Computed values

GdScO₃ perovskite, epitaxial (001) film, +1% in-plane biaxial strain, P21/m symmetry, axes apc ≤ bpc / DFT (LDA) (remark: not checked against measurements) / unit cell parameter a 3.943 Å / b lattice parameter 3.943 Å / lattice parameter c 3.878 Å / Vf.u. 60.21 Å3 / mean metal–anion–metal bridging angle between octahedra 141.1 deg / max. cell-angle deviation from 90° 3.0 deg
SiMe3(OEt) adsorbed on amorphous Al2O3 with 7.2 OH per nm², adsorbed as the whole molecule, 0.90 per square nanometre / r2SCAN+rVV10 (remark: not checked against measurements; one small patch, and a learned potential made the glass; the surface is metastable, as it has a lower form) / binding energy to the surface (negative if bound) -1.20 eV
BF* + H* -> HF* + B* step on the Mo(110) slab / harmonic transition-state theory on RPBE//rev-vdW-DF2 (remark: only an estimate, as no saddle converged) / log10 of the forward rate coefficient in s⁻¹ per surface site at 200 °C, for unit coverages of the reactants -13.7 / log10 of the forward rate coefficient in s⁻¹ per surface site at 300 °C, for unit coverages of the reactants -9.0 / log10 of the forward rate coefficient in s⁻¹ per surface site at 400 °C, for unit coverages of the reactants -5.6 / lg(k_rev/s⁻¹) at 300 °C, site-normalised, unit coverages 8.1
cluster of 3 Au atoms on Si(111) terminated by a single H on each top Si atom, putative ground state, reactive adsorption included / r2SCAN+rVV10 (remark: it reacts with the surface, and a lower structure may well be missing) / minimum Au–Au distance within the cluster 2.64 Å / shortest distance to a surface H atom 1.71 Å / total Hirshfeld spin moment of the cluster 0.4 Bohr magnetons / adhesion energy relative to the free cluster frozen in its supported geometry (positive = bound) 4.08 eV
(111) face of bare platinum, ordered monolayer of the thiol C11H24S (R-SH → RS* + ½ H2, R = undecyl), 4.28 × 10¹⁴ molecules/cm², 2 per cell / r2SCAN+rVV10 on rev-vdW-DF2 geometries (remark: not checked against measurements) / grafting energy per molecule from the vapour onto the ungrafted surface (favourable when negative) -2.57 eV / Φ_bare 5.84 eV
amorphous phase of In-Ga-Zn-O with 4:2:3 cation stoichiometry, O atom (bonded to 1 In, 1 Ga and 2 Zn; 3.79 Å from the defect) at interstitial H (charge +1; as a hydroxyl; nearest metals Ga at 2.5 Å, In at 2.5 Å, In at 2.6 Å, Ga at 2.7 Å and In at 2.8 Å) / LAK on r2SCAN geometries (remark: such values missed their lab check; a learned potential made the glass) / ¹⁷O NMR quadrupolar coupling parameter C_Q 2.71 MHz
interstitial H2O (molecular or as 2 OH) in a-In-Ga-Zn-O with In:Ga:Zn = 5:1:3, at a site beside a void where it rests at charge 0 as two hydroxyls, with O bonded to In at 2.15 Å, In at 2.31 Å, and O bonded to Zn at 2.25 Å, In at 2.35 Å, In at 2.42 Å, Fermi level at the conduction band minimum, against water vapour / DD-PBE0 (remark: a learned potential made the glass; not checked against measurements, and a related check on crystals missed; without dispersion; one site in one model; includes a lasting rearrangement of the glass) / ΔEf (charge 0) -1.07 eV
otherwise hydrogen-covered silicon (001)-(2×1) surface, reaction Si3H8(g) → Si2H5* + SiH3* (dissociative adsorption) at the two atoms of one dimer (bare Ge and bare Ge), surface supercell of 2.36 nm² / transition-state theory on r2SCAN+rVV10 (remark: this method missed its lab check on barriers) / log10 of the number of barrier crossings per second per free site from the gas at 1 Torr, 400 °C 0.7 / log10 of the number of barrier crossings per second per free site from the gas at 1 Torr, 600 °C 0.6 / log10 of the number of barrier crossings per second per free site from the gas at 1 Torr, 800 °C 0.6 / log10 of the number of barrier crossings per second per free site from the gas at 1 Torr, 1000 °C 0.6 / log10 k (s⁻¹) for barrier crossing from the adsorbed state, 400 °C 8.3 / log10 k (s⁻¹) for barrier crossing from the adsorbed state, 600 °C 9.0